formula & symmetry & theory & result & measured \\
\hline
Na$_5$PS$_4$F$_2$ & No. 38 & HSE06 & calculated E$_g$^dir 3.74 eV & - \\
CuAlTe$_2$ & No. 122 & HSE06 & calculated E$_g$^dir 2.22 eV; mass density 5.19 g/cc; formation energy with respect to competing phases -71 meV atom⁻¹ & band gap 2.06 eV, density 5.5 g/cm³ (chalcopyrite) \\
CsNaTe & No. 129 & HSEsol & calculated E$_g$^dir 2.93 eV; bandgap calculated with spin–orbit coupling (SOC) 2.55 eV; mass density 4.02 g/cc; formation energy with respect to competing phases -47 meV atom⁻¹ & - \\
LiAgTiF$_6$ & No. 150 & HSE06 & calculated E$_g$^dir 4.07 eV & - \\
CaAl$_2$O$_4$ & No. 14 & HSE06 & calculated E$_g$^dir 6.31 eV & - \\
KCuTe & No. 129 & HSE06 & calculated E$_g$^dir 1.81 eV; bandgap calculated with spin–orbit coupling (SOC) 1.60 eV & - \\
Ba$_2$GeSe$_4$ & No. 62 & HSE06 & calculated E$_g$^dir 2.23 eV & - \\
Ba$_3$NiO$_4$ & No. 167 & HSE06 & calculated E$_g$^dir 3.64 eV; mass density 6.01 g/cc; formation energy with respect to competing phases 13 meV atom⁻¹ & - \\
Cu$_2$MgSnTe$_4$ & No. 121 & HSE06 & calculated E$_g$^dir 0.91 eV & - \\
LaYTa$_2$(PO$_4$)$_4$(SO$_4$)$_2$ & No. 1 & HSE06 & calculated E$_g$^dir 4.80 eV; bandgap calculated with spin–orbit coupling (SOC) 4.75 eV; mass density 3.62 g/cc; formation energy with respect to competing phases 53 meV atom⁻¹ & - \\
MgHg$_4$Te$_5$ & No. 119 & HSE06 & calculated E$_g$^dir 0.44 eV; bandgap calculated with spin–orbit coupling (SOC) 0.15 eV; mass density 6.95 g/cc; formation energy with respect to competing phases 5 meV atom⁻¹ & - \\
Zn4MnTe4S & I-4 & HSE06 & calculated E$_g$^dir 2.52 eV & - \\